Q: What does r2SCAN meta-GGA give for the (Zn<sub>Ga</sub>–V<sub>Ga</sub>) defect complex in indium gallium zinc oxide [P2/m] (cation-ordered structure, total magnetic moment 0 μB for q = -2 and 1 μB for q = -3, metastable configuration at q = -2) (remark: one charge is never the lowest (negative U); may be a broken-symmetry spin state; the pair isn't bound at some charges; such values missed their lab check)?
A: The emission width at 0 K (hole capture at charge -3) is 0.34 eV.

Task: estimate the HSE06 on r²SCAN+rVV10 geometries result for B1-phase ZnO with Na occupying 16.7% and In occupying 16.7% of cation sites (fully relaxed Zn<sub>32</sub>Na<sub>8</sub>In<sub>8</sub>O<sub>48</sub> supercell, one special quasi-random structure) (remark: this method missed its lab check).
Answer: calculated band gap (counting any defect levels) 2.59 eV

Q: What does ωB97M-V/SMD//B3LYP-D4 give for NH<sub>3</sub>-assisted hydrolysis of the Ge–Si bond in the SiGe cluster model GeH<sub>3</sub>-SiH<sub>3</sub> in aqueous solution (with 3 extra water molecules treated explicitly, 1 mol L⁻¹ etchant, direct pathway involving no adduct) (remark: this method missed its lab check; no saddle was found, so a constrained structure stands in for it)?
A: The Gibbs energy of the first transition state relative to the separated reactants (Ge-O forms, Ge-Si breaks and H transfer, 25 °C) is 150.2 kJ/mol.

Task: estimate the r2SCAN meta-GGA result for migration of the Be interstitial in tantalum disilicide [P6<sub>2</sub>22].
Answer: Bader charge of Be (in the lowest state) 1.31 e, magnetic moment of Be (in the lowest state) 0 μB, relaxation volume (in the lowest state) 9.2 Å³, shortest Be-Si distance (in the lowest state) 2.04 Å and shortest Be-Ta distance (in the lowest state) 2.61 Å

Task: estimate the rev-vdW-DF2 result for an ordered monolayer of the thiol C11H24OS (R-SH → RS* + ½ H2, R = 11-hydroxyundecyl) on bare (110) surface of RuAl (5.32 molecules/nm², 2 per cell) (remark: this kind of calculation missed its lab check; r2SCAN+rVV10's magnetism here may be an artefact).
Answer: monolayer thickness (from the uncoated surface's top atom to the molecules', not counting H) 16.6 Å

Q: What does HSE06 on r²SCAN geometries give for an O atom (bonded to 1 In and 2 Ga at 1.88 to 2.16 Å) in amorphous In-Ga-O with In:Ga = 1:1 (melt-quench model no. 5, without defects) (remark: such values missed their lab check; a learned potential made the glass)?
A: The quadrupole coupling C_Q of ¹⁷O is 5.49 MHz.

Task: estimate the rev-vdW-DF2 result for the reaction Ni(iPr-amd)2* → Ni(CH3CH(CH3)NC(CH3)NC(CH3)CH3)(iPr-amd)* + H* on Al/Ni-terminated NiAl(110) precovered with 8.5 H per nm² (1.64 nm² cell, iPr-amd: N,N'-diisopropylacetamidinate) (remark: this method missed its lab check on clean surfaces' barriers; the barrier may be far too high, as the path may not begin at the reactant's lowest pose; the surface itself rearranges; any barrier to entering the layer is left out).
Answer: energy of the transition state relative to the gas-phase reactant -0.77 eV

Task: estimate the RPBE//rev-vdW-DF2 result for the reaction Al(hfac)(CH3)2* → Al(CH3)2* + hfac* on Al/Cu-terminated η2-CuAl(001) (axes b < c < a) (hfac: hexafluoroacetylacetonate) (remark: the path may rise further; a lower path, on which other bonds change too, may exist; only an estimate, as no saddle converged).
Answer: activation barrier from the adsorbed reactant 1.15 eV and energy of the transition state relative to the gas-phase reactant 0.46 eV

Q: What does rev-vdW-DF2 give for the band of the Si-H stretch of SiH bonded to Ge and two Si (one mode per cell) at the reacting site before the step H* + Cl* → HCl(g) (at the two atoms of one dimer (Si-H and Ge-Cl)) on otherwise clean Si(001)-2×1 (2.4 nm² cell) (remark: not checked against measurements)?
A: The infrared intensity (per cell, field normal to the surface) is 11 km/mol.

Task: estimate the DFT-LDA result for polar orthorhombic (Pca21) Hf<sub>0.5</sub>Zr<sub>0.5</sub>O<sub>2</sub> with Ca on 6.25% of the cation sites and compensating vacancies on 3.12% of the O sites (-2% biaxial strain relative to the polar phase's (001) plane, lowest-energy orientation for this phase, one Hf<sub>15</sub>Zr<sub>15</sub>Ca<sub>2</sub>O<sub>62</sub> SQS cell) (remark: not checked against measurements).
Answer: energy relative to the polar Pca21 film -25.1 meV per formula unit

Q: What does r²SCAN on r²SCAN+rVV10 geometries give for a surface Ni atom (bonded to 4 Si, and to 2 C of the adsorbate; 0.1 Å above the adsorbate-free surface's top heavy atom) beside intact adsorbed RuCp2 on bare NiSi(010), in the setting Pnma, whose b is the shortest axis (coverage 0.89 per nm²) (remark: the thin slab distorts; the surface is metastable, as it has a lower form; partly dissociated, with a bond stretched by over 18%)?
A: The Bader charge of Ni (ground state) is -0.38 e and the Bader charge of Ni (with the core hole, counting its charge) is -0.01 e.

Q: What does r2SCAN meta-GGA give for a freestanding 2.97-nm-thick (112)-oriented thin film of titanium trialuminide [I4/mmm] (Al3Ti-type (D0₂₂), 13 atomic layers, at 300 K, current direction [11-1], atomic-sphere projection) (remark: magnetic here, unlike the bulk, perhaps spuriously; functionals differ widely on its moments)?
A: The share of the ballistic conductance (layer 1 from the top, Al/Ti) is 10.2 %, the share of the ballistic conductance (layer 2 from the top, Al/Ti) is 7.1 %, the share of the ballistic conductance (layer 3 from the top, Al/Ti) is 6.8 %, the share of the ballistic conductance (layer 4 from the top, Al/Ti) is 7.0 %, the share of the ballistic conductance (layer 5 from the top, Al/Ti) is 7.5 % and the share of the ballistic conductance (layer 6 from the top, Al/Ti) is 7.7 %.

Task: estimate the r2SCAN meta-GGA result for Hf at the Σ13 (431)[-111] STGB in bcc Mo (1 solute atom per 1.01 nm²) (remark: this method missed its lab check).
Answer: segregation energy from a substitutional site in bulk Mo (negative if bound) (most stable site) -0.74 eV

Q: What does rev-vdW-DF2 on r²SCAN+rVV10 geometries give for the reaction Si-CH3 + HBr → Si-Br + CH4 of one molecule with one Si-CH3 bond in a-SiC:H (42 at.% H, Si<sub>40</sub>C<sub>44</sub>H<sub>60</sub>) (at one 1.89 Å bond picked as typical, with the attacked Si bonded to 3 C and 1 Si, and the leaving C to 3 H and 1 Si at angles of 107°, 107° and 119° to the bond) (remark: the same calculation in r2SCAN+rVV10 missed its lab check on reaction energies; the glass is a bond-switching model)?
A: The reaction energy (from the free gas and the empty glass, with the by-product removed to the gas, negative if favourable) is -1.20 eV.

Task: estimate the r2SCAN meta-GGA result for a Hf<sub>Al</sub> center in gold dialuminide [Fm-3m] (remark: not checked against measurements).
Answer: solution energy (against bulk Hf and bulk Al) 0.65 eV

Task: estimate the LAK ΔSCF on r²SCAN geometries result for an O atom (bonded to 1 Hf at 2.06 Å and 3 W at 2.08 to 2.19 Å; 2.9 Å from the defect's centre; 1.3 Å outside the electrode's outer plane) at C on O's site (1.5 Å outside the electrode's outer plane) in a stack of metal-insulator-metal stack (monoclinic HfO<sub>2</sub>(010), W(110) electrodes, O excess of 5.6 atoms/nm²) (remark: atoms' shifts narrowly missed their lab check; one small model of the interface; the oxide's binding energies are probably too high).
Answer: core-level O 1s binding energy (from the Fermi level, calibrated to one measured line) 531.39 eV

Q: What does LAK on r²SCAN geometries give for an O atom (bonded to 1 In and 2 Ga; to 2 In and 1 Ga without the defect; 3.81 Å from the defect) at an O vacancy (charge +2; the missing O was bonded to 1 In, 2 Ga and 1 Zn; nearest metals Zn at 2.2 Å, Ga at 2.3 Å, Ga at 2.3 Å, In at 2.5 Å and Ga at 3.3 Å) in amorphous 2:3:1 indium-gallium-zinc oxide (remark: such values missed their lab check; a learned potential made the glass; includes a lasting rearrangement of the glass)?
A: The quadrupole coupling C_Q of ¹⁷O is -2.69 MHz.

Task: estimate the optB88-vdW on rev-vdW-DF2 geometries result for an ordered monolayer of the thiol C6HF5S (R-SH → RS* + ½ H2, R = pentafluorophenyl) on adsorbate-free Cu(100) surface (remark: not checked against measurements; without the metal adatoms that real thiolates bind; a small difference, which magnifies errors).
Answer: reaction energy per added molecule (on going from 2.63 to 3.16 per nm², negative if favourable) -2.4 eV and reaction energy per added molecule (on going from 3.16 to 3.94 per nm², negative if favourable) -2.5 eV

Task: estimate the r²SCAN on HSE06 geometries result for the (Sn<sub>Ge</sub>–H<sub>i</sub>) defect complex in germanium (experimental lattice constants, 0 charge state, S = 1/2, approximate C_3v symmetry) (remark: this charge is never the stable one; sensitive to the k-mesh).
Answer: net spin on all the Ge atoms 0.58 electrons, net spin on all the H atoms 0.15 electrons and net spin on all the Sn atoms 0.26 electrons

Task: estimate the binary-encounter-Bethe (BEB) theory on G0W0 levels//ωB97X-D3(BJ) result for gaseous COF2 (name: carbonyl fluoride) (remark: not checked against measurements).
Answer: electron energy at the peak of the ionization cross section 115 eV

Task: estimate the RPBE//rev-vdW-DF2 result for the reaction CH3CH(CH3)OH* → CH3CH(CH2)OH* + H* on Ir(111) precovered with 2.9 PF3 per nm² (1.03 nm² cell) (remark: any barrier to entering the layer is left out).
Answer: energy of the transition state relative to the gas-phase reactant 1.17 eV

Q: What does TASK give for substitutional carbon (C_O) near the interface in an amorphous SiO<sub>2</sub>-on-InGaZnO<sub>4</sub> stack, both layers amorphous (5.4 Å deep in a-InGaZnO<sub>4</sub>, measured from interface 1) (remark: one site in one model; includes a wider rearrangement of the stack; a lower state of another sort isn't counted; an unsure charge correction; its depth differs with its charge; the same calculation in HSE06 missed its lab check)?
A: The transition level above valence band of amorphous InGaZnO4 (+6/+4) is 1.32 eV.

Task: estimate the HSE06 hybrid DFT result for N on O's site near the interface of monoclinic HfO2(001) on amorphous SiO2 (interface 2, 0.5 Å deep in monoclinic HfO<sub>2</sub>, coordination 2 Hf + 1 Si) (remark: one site in one model; shallow levels aren't counted).
Answer: stable charge with the Fermi level at the VBM of monoclinic HfO2 2 e and stable charge with the Fermi level at the CBM of monoclinic HfO2 -1 e

Task: estimate the binary-encounter-Bethe (BEB) theory on G0W0 levels//ωB97X-D3(BJ) result for gaseous FeBr(CO) (name: bromo(carbonyl)iron) (remark: not checked against measurements).
Answer: total electron-impact ionization cross section at 70 eV 10.8 Å², total electron-impact ionization cross section at 100 eV 10.8 Å², total electron-impact ionization cross section at 200 eV 9.13 Å², total electron-impact ionization cross section at 500 eV 5.73 Å² and total electron-impact ionization cross section at 1000 eV 3.58 Å²

Q: What does DD-PBE0 give for chlorine substituting for oxygen in amorphous indium zinc oxide with In:Zn = 1:5 (averaged across sites) (remark: a learned potential made the glass; not checked against measurements; a lower hop is often missed; one hop doesn't show how mobile it is; the sites that gave a value needn't be typical)?
A: The lowest single-hop barrier (charge +1, Cl moves to another place) is 1.23 eV.

Task: estimate the RPBE//r²SCAN+rVV10 result for the reaction Si2H6 → SiH3* + SiH3* (dissociative adsorption) on clean (111) surface of Al (1.10 nm² surface cell) (remark: r2SCAN+rVV10 missed its lab check on barriers; a lower path may exist).
Answer: activation barrier (from the adsorbed state) 1.27 eV, transition-state energy (relative to the separated reactants) 1.41 eV and overall barrier (largest rise from any state to a later one) 1.41 eV

Q: What does GGA-PBEsol give for Pt-segregated Mo(110)/TiN(001) coincidence interface (one impurity atom per 0.84 nm², near-coincidence match of 12:10 surface cells, in-plane rotation 26.2°, misfit accommodated by straining TiN -1.9% and -4.1%) (remark: not checked against measurements; an idealized interface, with no sites tried inside the TiN)?
A: The segregation energy from a substitutional site in bulk Mo (negative if bound) (most stable site) is -1.12 eV.

Q: What does r²SCAN+rVV10 give for the reaction C=C + HBr → C(Br)-CH of one molecule with one C=C bond in a-C:H network whose H atomic fraction is 36% (represented by C<sub>96</sub>H<sub>54</sub>) (at one 1.35 Å bond picked for a low transition state, with the attacked C bonded to 1 H and 2 C, and the double bond's other C to 1 H and 2 C at angles of 118° and 125° to the bond) (remark: not checked against measurements; the glass is a bond-switching model; the molecule is no longer intact at the start)?
A: The energy of the molecule beside the bond before it reacts (relative to the free gas and the empty glass) is -0.78 eV.

Task: estimate the r2SCAN meta-GGA result for Sn diffusion via vacancies in tantalum(IV) carbide [Fm-3m] (Ta sublattice, paired with V_Ta, rich limits at the elemental references or the onset of spontaneous vacancy formation, other compounds not considered) (remark: this method missed its lab check; diffusion in real samples may be far faster).
Answer: activation energy of diffusion with equilibrium vacancies (Ta-rich) 7.70 eV and activation energy of diffusion with equilibrium vacancies (C-rich) 7.07 eV

Task: estimate the r²SCAN+rVV10//rev-vdW-DF2 result for the reaction SiH3CH3* → SiH2CH3* + H* on Ni-terminated δ-Ni2Si(100) (axes b < a < c) precovered with 2.9 PF3 per nm² (1.05 nm² cell) (remark: not checked against measurements; it may split as it lands; the layer rearranges into a higher form than its reference, and a lower one may exist).
Answer: reaction energy (each species adsorbed separately) -0.57 eV

Q: What does harmonic transition-state theory on optB88-vdW//rev-vdW-DF2 give for the elementary step RhH(CO)<sub>4</sub>* → Rh(CO)<sub>4</sub>* + H* on NH-covered Rh(111) with 6.0 preadsorbed NH per nm² (surface cell area 1.01 nm²) (remark: the same calculation in rev-vdW-DF2 missed its lab check on clean surfaces' barriers; a bond is so stretched that an adsorbate may be little more than its pieces; the layer rearranges into a higher form than its reference, and a lower one may exist; an adsorbed state may be short-lived; it may split as it lands; may be too fast, as any rise to the separated fragments isn't counted)?
A: The log10 of the forward rate constant in s⁻¹ (200 °C) is 13.0, the log10 of the forward rate constant in s⁻¹ (300 °C) is 13.1 and the log10 of the forward rate constant in s⁻¹ (400 °C) is 13.1.

Q: What does HSE06 on r²SCAN geometries give for an In atom (bonded to 5 O; 3.98 Å from the defect) at an O vacancy (charge +2; the missing O was bonded to 4 In; nearest metals In at 2.2 Å, In at 2.3 Å, In at 2.4 Å, In at 2.8 Å and Zn at 3.2 Å) in amorphous In-Zn-O with In:Zn = 1:1 (remark: such values missed their lab check, which had only other elements; a learned potential made the glass)?
A: The quadrupole coupling C_Q of ¹¹⁵In is 237 MHz.